Calculations on the reaction O-H* + MoCl5 → O-MoCl4* + HCl at a full inhibitor layer of methanethiol (bound by MeSH + OH* → CH3S* + H2O; 4.5 per nm²), less one molecule per cell, on a-Al$_{2}$O$_{3}$ with a surface OH coverage of 7.2 per nm² (lateral cell area: 1.11 nm²) with r2SCAN+rVV10 (remark: an unconfirmed saddle; one patch of a glass that a learned potential made; the slab has a lower form) yield a Bader partial charge on the reacting O atom in the transition-state structure of -1.24 e, a Bader partial charge on the reacting H atom in the transition-state structure of 0.51 e, a Bader partial charge on the reacting Mo atom in the transition-state structure of 2.10 e and a Bader partial charge on the reacting Cl atom in the transition-state structure of -0.53 e.